DFT results

Within r²SCAN, SrZn3Al4 in P4/mmm is found to have a field gradient Vzz (Sr) of 4.09 ×10²¹ V/m², a field gradient's asymmetry (Sr) of 0.00, a quadrupole coupling size (Sr) of 30.1 MHz, a highest NQR line (Sr) of 5.02 MHz, a field gradient Vzz (Al) of -0.69 ×10²¹ V/m² and a field gradient's asymmetry (Al) of 0.09. Ni2PdSn in Fm-3m was studied in r²SCAN, where its states at the Fermi level equals 0.55 per eV per atom. Within r²SCAN, LiSr$_3$BiO$_6$ in C2/c is found to have a field gradient Vzz (Li) of 0.099 ×10²¹ V/m², a field gradient's asymmetry (Li) of 0.54, a quadrupole coupling size (Li) of 0.096 MHz, a highest NQR line (Li) of 0.050 MHz, a field gradient Vzz (Bi) of 1.75 ×10²¹ V/m² and a field gradient's asymmetry (Bi) of 0.53. Within r²SCAN, SrBi$_2$ScO$_6$ in R3 is found to have a resistivity times mean free path along worst axis of 410 ×10⁻¹⁶ Ω m² and a spin polarisation of current of -40 %. Within r²SCAN, BaRhAl9 in P63/mmc is found to have a nearest neighbours (Rh–Al) of 2.53 Å and a nearest neighbours (Ba–Al) of 3.41 Å. SrB$_2$S$_4$ in Cccm was studied in r²SCAN, where its quadrupole coupling size (B) equals 0.106 MHz and its highest NQR line (B) equals 0.053 MHz. Within HSE, C6H14Cl2FeNO5 in P-1 is found to have a theoretical band gap of 3.6 eV. Within r²SCAN+U, MnGaPaO$_5$ in C2/c is found to have a volume of 12 Å³ per atom. FeHBr4 in Cc was studied in HSE, where its theoretical least direct gap equals 2.70 eV. Within r²SCAN+rVV10, C2H8CdN4O8Re2S2 in P-1 is found to have an electron mass (at 7° from [10−1]) of 8.5 m_e and an electron mass (at 13° from [1−10]) of 30 m_e. CsLaCoO4 in P21/m was studied in r²SCAN+U shifted to the HSE06 gap, where its refractive index at 589 nm (at 44° from c) equals 1.93, its refractive index at 589 nm (at 44° from b) equals 1.93 and its refractive index at 589 nm (nearly perpendicular to the bc plane) equals 2.08. Cu$_7$Se$_2$S$_2$ in Cmmm was studied in r²SCAN, where its nearest neighbours (Cu–S) equals 2.16 Å and its nearest neighbours (Cu–Se) equals 2.46 Å.